First-principles data

formula, case, functional, remark, result
monoclinic hafnium dioxide, "S-H pair (S_O–H_i), 3-coordinate O site, mean O–Hf bond length 2.08 Å, spin-only moments 1 μB (charge 0) and 0 μB (charge -1)", HSE06, one charge is never the lowest (negative U), E(0/-) - E_VBM 2.77 eV; E_CBM - E(0/-) 2.95 eV
(101) face of α-cristobalite (SiO2) bearing 4.9 single silanols (≡Si–OH) per square nanometre, "reaction Sn-O-H* + SiH(NMe2)3 → Sn-O-SiH(NMe2)2* + HNMe2 (next cycle's ligand exchange; following O-H* + SnCl4 → O-SnCl3* + HCl and then O-SnCl3* + H2O → O-SnCl2(OH)* + HCl and then O-SnCl2(OH)* + H2O → O-SnCl(OH)2* + HCl and then O-SnCl(OH)2* + H2O → O-Sn(OH)3* + HCl; the grafted Sn is bonded to one O and one OH of the surface), 1.63 nm² supercell", RPBE//r2SCAN+rVV10, not checked against measurements; includes a rearrangement of the surface; the starting surface has a lower form, binding energy of the reactant to the surface (negative if bound) 0.32 eV
uncovered (110) face of molybdenum, "C atom (in C14H20HfO; bonded to 2 C and Hf, and to Mo of the surface) of reacted Hf(MeCp)2Me(OMe) (rearranged), θ = 0.65 nm⁻²", RPBE ΔSCF on r2SCAN+rVV10 geometries, "its lab check passed, but had no case like this; other products may be lower", "C 1s core-level binding energy (CLBE, Fermi-level reference, aligned to one measured peak) 283.25 eV"
"In-Ga-Zn oxide (amorphous, 1:1:2 metal atomic ratio)", "O atom (bonded to 3 In and 1 Zn at 1.96 to 2.25 Å), defect-free, melt-quenched sample 8", r2SCAN with semicore states, "such values missed their lab check; a learned potential made the glass; the sign means little, as η is near 1", oxygen-17 quadrupolar coupling C_Q -1.39 MHz
clean AlN(10-10) surface, "C atom (in C2H6N; bonded to 2 H and N, and to N of the surface) of reacted Sn(NMe2)4 (split into C4H12N2Sn (on Al and N), C2H6N (on Al and N) and C2H6N (on Al)), θ = 0.59 nm⁻²", r2SCAN on r2SCAN+rVV10 geometries, other products may be lower, "Bader effective charge of carbon in the ground state 0.55 e; C Bader charge (core-hole state, incl. hole charge) -0.48 e; change in adsorbate Bader electron population from the ground state to the core-hole state (overestimates electron transfer) 0.67"
a-InGaO (In:Ga = 1:5), "O atom (bonded to 1 In and 2 Ga at 1.82 to 2.38 Å), defect-free, melt-quenched sample 4", r2SCAN with semicore states, such values missed their lab check; a learned potential made the glass, oxygen-17 quadrupolar coupling C_Q -4.77 MHz